the reaction SiH4* → SiH3* + H* on Si-terminated Mo3Si(110) precovered with 3.7 N(CH3)2 per nm² (1.35 nm² cell) was studied in r²SCAN+rVV10//rev-vdW-DF2 (remark: not checked against measurements; the layer rearranges into a higher form than its reference, and a lower one may exist; the search may have missed a lower arrangement of the layer), where its energy change of the surface reaction, each species adsorbed on its own equals 0.30 eV. Within r²SCAN+rVV10, the etch step *Ga + *OH + HF(g) + NH3(g) → *Ga-F + H2O(g) + NH3(g) (HF turning OH into H2O, with NH3 as the proton's relay) on hydroxylated beta-phase Ga2O3(010) carrying 5.8 on-top OH and 5.8 bridging OH per nm² (1.37 nm² slab model) (remark: not checked against measurements) is found to have a reaction energy from separated reactants to separated products of 0.09 eV, a net energy change from separated reactants to separated products at the best site located of -0.42 eV and an energy of reaction from infinitely separated reactants to surface-bound products prior to desorption of -2.22 eV.